Calculated properties

Formula & Symmetry & Method & Result \\
\hline
serpentine Ni3Ge2O5(OH)4 & No. 157 & r2SCAN+U+rVV10 & m* of holes parallel to the (001) plane 1.9 m_e \\
alpha-terbium pyrosilicate & - & r2SCAN meta-GGA & effective mass of holes at 19° to the ac-plane normal 8.2 m_e; valence-band hole effective mass at an angle of 18° to a 14 m_e \\
rubidium vanadium oxide Rb2VO3 & No. 63 & r2SCAN+U & m*_h,∥c 17 m_e \\
diindium pentatelluride & No. 87 & r2SCAN+rVV10 & m* of holes parallel to the (001) plane 0.34 m_e; m*_h,∥c 2.9 m_e \\
calcium yttrium hydride CaY2H8 & No. 71 & r2SCAN meta-GGA & m_h* (∥ a) 0.14 m_e; hole effective mass along b 0.20 m_e; m*_h,∥c 0.66 m_e \\
barium calcium protactinium oxide BaCaPa2O7 & No. 119 & r2SCAN meta-GGA & m* of holes parallel to the (001) plane 1.1 m_e \\
potassium lithium zirconium sulfide K3LiZr3S8 & No. 166 & r2SCAN meta-GGA & m* of holes parallel to the (001) plane 0.91 m_e; m*_h,∥c 5.4 m_e \\
potassium indium iodide KIn2I3 & No. 139 & r2SCAN+rVV10 & m* of holes parallel to the (001) plane 0.26 m_e; m*_h,∥c 4.4 m_e \\